Simulation summary

PET-MAD-S 1.6 (machine-learned potential) gives Y2PICl2 in Pmmm a lowest zone-center optical phonon frequency (negative if imaginary) of -89.02 cm⁻¹.
PET-OMat-S (machine-learned potential) gives PdCo2MnNi4 in P-4m2 a lowest zone-center optical phonon frequency (negative if imaginary) of 132.2 cm⁻¹.
GGA-PBEsol predicts that La2ScAlO6 in P4/mmm (under 7.5 GPa pressure) (remark: doubtful: two programs disagree under PBEsol) has a lowest zone-center optical phonon frequency (negative if imaginary) of -139.5 cm⁻¹.
MACE-MPA-0 (machine-learned potential) predicts that GeC2O6 in C222 has a lowest zone-center optical phonon frequency (negative if imaginary) of -340.6 cm⁻¹.
PET-OMat-S (machine-learned potential) gives Ag5Pd3 in I4/mmm a lowest zone-center optical phonon frequency (negative if imaginary) of 72.33 cm⁻¹.
CHGNet 0.3.0 (machine-learned potential) gives a 2D form of GaS (ε_biax = -3% in plane) a lowest zone-center optical phonon frequency (negative if imaginary) of 13.31 cm⁻¹.
GFN1-xTB (tight binding) predicts that GeSi2 in C2/m (ε_[100] = +2.4%, uniaxial) has a lowest zone-center optical phonon frequency (negative if imaginary) of 88.66 cm⁻¹.
GGA-PBE gives Sn3GeO8 in R-3 a lowest zone-center optical phonon frequency (negative if imaginary) of 85.82 cm⁻¹.
Stillinger-Weber (force field) gives a 2D form of MoSSe (uniaxial strain of +1.2% parallel to the shortest primitive vector) a lowest zone-center optical phonon frequency (negative if imaginary) of 201.2 cm⁻¹.
PBEsol+D3(BJ) predicts that Al2Se2ClBr in Pmm2 has a lowest zone-center optical phonon frequency (negative if imaginary) of 56.97 cm⁻¹.
GGA-PBE predicts that Pd3Nb2S8 in Pbam has a lowest zone-center optical phonon frequency (negative if imaginary) of 23.12 cm⁻¹.
rVV10 gives SnGe7Se8 in Cm a lowest zone-center optical phonon frequency (negative if imaginary) of 23.68 cm⁻¹.
GGA-PBEsol predicts that Hf2N2Te in P-3m1 has a lowest zone-center optical phonon frequency (negative if imaginary) of 95.97 cm⁻¹.
PET-OMat-S (machine-learned potential) predicts that NaSi2 in P4132 has a lowest zone-center optical phonon frequency (negative if imaginary) of 85.58 cm⁻¹.
GGA-PBEsol predicts that L12 Ni3Au has a lowest zone-center optical phonon frequency (negative if imaginary) of 141.5 cm⁻¹.
MACE-MPA-0 (machine-learned potential) gives NbFeSb in F-43m a lowest zone-center optical phonon frequency (negative if imaginary) of 180.8 cm⁻¹.
DFT-LDA predicts that AgZn in P4/mmm has a lowest zone-center optical phonon frequency (negative if imaginary) of 164.4 cm⁻¹.
DFT-LDA gives InGaSe2 in R3m (under 2 GPa pressure) a lowest zone-center optical phonon frequency (negative if imaginary) of 49.45 cm⁻¹.
GGA-PBE gives wurtzite ZnTe a lowest zone-center optical phonon frequency (negative if imaginary) of 42.95 cm⁻¹.
MACE-MPA-0 (machine-learned potential) gives BaAu5 in P6/mmm a lowest zone-center optical phonon frequency (negative if imaginary) of 41.75 cm⁻¹.
PET-OMat-S+D3(BJ) (machine-learned potential) gives Al2SeS in R3m a lowest zone-center optical phonon frequency (negative if imaginary) of 64.79 cm⁻¹.
GGA-PBEsol gives MgGeN2 in P3m1 (biaxial ε_∥ = +2%, (0001) plane) a lowest zone-center optical phonon frequency (negative if imaginary) of 161.2 cm⁻¹.
PET-MAD-S 1.6 (machine-learned potential) predicts that a 2D form of ZrAsBr (ε_biax = +4% in plane) has a lowest zone-center optical phonon frequency (negative if imaginary) of 83.99 cm⁻¹.
GGA-PBE gives TlPbI3 in Pm-3m (under 4 GPa pressure) a lowest zone-center optical phonon frequency (negative if imaginary) of -44.54 cm⁻¹.